Calculated properties

* BaCd2 (space group Imma, no. 74), Sr incorporated on the Ba sublattice (Sr(Ba)), on 1 of 8 sublattice sites: HSE ΔE_sub 0.05 eV
* TaSiC2 (space group P-4m2, no. 115), Zr incorporated on the Ta sublattice (Zr(Ta)), on 1 of 8 sublattice sites: PET-OMAD-S (machine-learned potential) ΔE_sub -0.50 eV
* Pt3TeS4Se, P substituting for S (site 1 of 2) in a sheet, 1 in 16: PET-MAD-S 1.6 (machine-learned potential) ΔE_sub 0.81 eV
* TaMo8 (space group I4/mmm), Pb substituting for Mo (next to 6 Mo and 2 Ta), 1 in 24: GGA-PBEsol ΔE_sub 2.50 eV
* MgO2 (space group Pa-3), B substituting for O, 1 in 32: HSE (remark: doubtful: it includes the strain energy of another functional's geometry) ΔE_sub 4.38 eV
* AgCuHgSiSe4 (space group I-4, no. 82), Ga incorporated on the Hg sublattice (Ga(Hg)), on 1 of 4 sublattice sites: r²SCAN ΔE_sub 0.01 eV
* MgMnIn4S8 (space group R3m), P substituting for S (next to 3 In and 1 Mg), 1 in 16: r²SCAN (remark: not the ground state) ΔE_sub 2.40 eV
* NbTi2Si2C5 (space group P3m1, no. 156), B incorporated on the C sublattice (B(C)) (next to 3 Si and 1 Ti), on 1 of 15 sublattice sites: BEEF-vdW (remark: doubtful: it includes the strain energy of another functional's geometry) ΔE_sub 0.62 eV
* PtSSe, Te incorporated on the Se sublattice (Te(Se)) (site 2 of 3) in a sheet, on 1 of 9 sublattice sites: MS0 (remark: doubtful: it includes the strain energy of another functional's geometry) ΔE_sub 0.16 eV
* 2H-CuAlO2, P incorporated on the O sublattice (P(O)), on 1 of 16 sublattice sites: MACE-MPA-0+D3(BJ) (machine-learned potential) ΔE_sub 7.21 eV
* Sn5Ge7 (space group P3, no. 143), In incorporated on the Ge sublattice (In(Ge)) (next to 4 Sn), on 1 of 21 sublattice sites: GGA-PBEsol ΔE_sub 0.54 eV
* Sr2ZrPbO6 (space group P2_1/c, no. 14), Bi incorporated on the Zr sublattice (Bi(Zr)), on 1 of 4 sublattice sites: r²SCAN+rVV10 (remark: doubtful: it includes the strain energy of another functional's geometry) ΔE_sub 8.46 eV
* high-pressure clinoenstatite (MgSiO3), Nb incorporated on the Si sublattice (Nb(Si)), on 1 of 8 sublattice sites: r²SCAN ΔE_sub 2.55 eV
* Ba2AuIn4Ge3 (space group C222, no. 21), Bi incorporated on the Ge sublattice (Bi(Ge)) (4-fold site), on 1 of 9 sublattice sites: r²SCAN+SOC (remark: doubtful: it includes the strain energy of another functional's geometry) ΔE_sub 0.10 eV
* PdTl2F6 (space group P-3m1, no. 164), Pb incorporated on the Tl sublattice (Pb(Tl)), on 1 of 6 sublattice sites: optB88-vdW (remark: doubtful: it includes the strain energy of another functional's geometry) ΔE_sub -0.94 eV
* CaAu6Si2 (space group P4/mmm, no. 123), Pt incorporated on the Au sublattice (Pt(Au)) (14-fold site), on 1 of 24 sublattice sites: PET-MAD-S 1.6 (machine-learned potential) ΔE_sub -0.25 eV
* U2Ru2Sn (space group P4/mbm, no. 127), Bi incorporated on the Sn sublattice (Bi(Sn)), on 1 of 6 sublattice sites: PET-OMat-S (machine-learned potential) ΔE_sub 0.58 eV
* ordered AgGaS0.5Te1.5 (space group C2, no. 5), As incorporated on the Te sublattice (As(Te)) (site 1 of 2), on 1 of 12 sublattice sites: MACE-MPA-0 (machine-learned potential) ΔE_sub 0.77 eV
* ordered Mg0.4Zn0.6Se0.4Te0.6 (space group Cm, no. 8), Cu incorporated on the Zn sublattice (Cu(Zn)) (site 1 of 3), on 1 of 9 sublattice sites: r²SCAN ΔE_sub 1.30 eV
* KBa2BiO5 (space group Immm, no. 71), N incorporated on the O sublattice (N(O)) (next to 1 Bi), on 1 of 20 sublattice sites: GGA-PBEsol ΔE_sub 4.87 eV
* IrIn3 (space group Cmcm, no. 63), Sn incorporated on the In sublattice (Sn(In)) (3-fold site), on 1 of 18 sublattice sites: HSE (remark: doubtful: it includes the strain energy of another functional's geometry) ΔE_sub 0.16 eV
* Cd3HgZn3Te7 (space group R3m, no. 160), Mg incorporated on the Zn sublattice (Mg(Zn)) (site 1 of 3), on 1 of 9 sublattice sites: r²SCAN+rVV10 (remark: doubtful: it includes the strain energy of another functional's geometry) ΔE_sub -1.07 eV
* HfSe3 (space group P2_1/m, no. 11), Cu incorporated on the Hf sublattice (Cu(Hf)), on 1 of 8 sublattice sites: r²SCAN (remark: doubtful: it includes the strain energy of another functional's geometry) ΔE_sub 5.57 eV
* IrCoCu2Al6 (space group P3m1, no. 156), Pt incorporated on the Ir sublattice (Pt(Ir)), on 1 of 4 sublattice sites: vdW-DF (remark: doubtful: it includes the strain energy of another functional's geometry) ΔE_sub -0.08 eV